First-principles data

crystal  symmetry  functional  minimum protactinium–tellurium bond distance d<sub>min</sub> [Å]  minimum francium–tellurium bond distance d<sub>min</sub> [Å]
FrPaTe3  Pm-3m  r2SCAN+rVV10  2.96  4.19